DD-PBE0 on HSE06 geometries predicts that Cl on C's site next to Sc on Si's site in 4H-SiC (P63mc) (4H polytype, charge +1, spin 1/2, on the quasi-cubic site of C and the quasi-cubic site of Si, about Cs symmetry, nucleus: Si with 3 C at 1.83 to 1.84 Å, 1 Cl at 2.53 Å and 2 Si at 2.60 to 2.61 Å, with the most spin) (remark: the isotropic part lacks core polarization) has an isotropic ²⁹Si hyperfine coupling a of -119 MHz and an axial ²⁹Si hyperfine coupling b (A∥ = a + 2b) of -50.4 MHz.
DD-PBE0 on HSE06 geometries gives Ge on Zr's site next to Si on Zr's site in monoclinic ZrO2 (P21/c) (charge -1, spin 1/2, about C1 symmetry, nucleus: Si with 4 O at 1.65 to 1.71 Å, part of the defect, 3.95 Å from the atom with the most spin) (remark: this charge is never the stable one; the isotropic part lacks core polarization) an isotropic ²⁹Si hyperfine coupling a of -2.87 MHz and an axial ²⁹Si hyperfine coupling b (A∥ = a + 2b) of 0.23 MHz.
DD-PBE0 on HSE06 geometries predicts that the (Cr_i + Zn_Si) complex in diamond cubic Si (charge +1, spin 3/2, about C3v symmetry, nucleus: Si with 4 Si at 2.34 to 2.40 Å and 1 Cr at 2.57 Å, 2.57 Å from the atom with the most spin, mean of 3 alike) (remark: may be spin-contaminated; the isotropic part lacks core polarization) has an isotropic ²⁹Si hyperfine coupling a of 6.50 MHz and an axial ²⁹Si hyperfine coupling b (A∥ = a + 2b) of 1.36 MHz.
DD-PBE0 on HSE06 geometries predicts that the (Cu_i + Ge_Si) complex in α-quartz SiO2 (charge +2, spin 1/2, about C1 symmetry, nucleus: Si with 4 O at 1.57 to 1.69 Å, 2.75 Å from the atom with the most spin) (remark: the isotropic part lacks core polarization) has an isotropic ²⁹Si hyperfine coupling a of 2.78 MHz and an axial ²⁹Si hyperfine coupling b (A∥ = a + 2b) of -0.58 MHz.
DD-PBE0 on HSE06 geometries predicts that Sn on Ge's site next to a vacancy of Si in zinc-blende SiGe (F-43m) (an ordered alloy, charge -1, spin 1/2, about Cs symmetry, nucleus: Si with 4 Ge at 2.39 to 2.40 Å, 7.14 Å from the atom with the most spin, mean of 2 alike) (remark: sensitive to the k-mesh; the isotropic part lacks core polarization) has an isotropic ²⁹Si hyperfine coupling a of -3.78 MHz and an axial ²⁹Si hyperfine coupling b (A∥ = a + 2b) of -1.80 MHz.
DD-PBE0 on HSE06 geometries predicts that the point defect Ir_i in β-Si3N4 (charge +2, spin 1/2, about Ci symmetry, nucleus: Si with 4 N at 1.71 to 1.78 Å, 2.8 Å from the atom with the most spin, mean of 2 alike) (remark: the isotropic part lacks core polarization) has an isotropic ²⁹Si hyperfine coupling a of -0.54 MHz and an axial ²⁹Si hyperfine coupling b (A∥ = a + 2b) of -0.65 MHz.
DD-PBE0 on HSE06 geometries gives the (Ti_Hf + P_Si) complex in hafnon (HfSiO4) (charge -3, spin 1, about C1 symmetry, nucleus: Si with 4 O at 1.65 to 1.74 Å and 1 P at 2.33 Å, 3.53 Å from the atom with the most spin) (remark: the isotropic part lacks core polarization) an isotropic ²⁹Si hyperfine coupling a of -5.36 MHz and an axial ²⁹Si hyperfine coupling b (A∥ = a + 2b) of -0.37 MHz.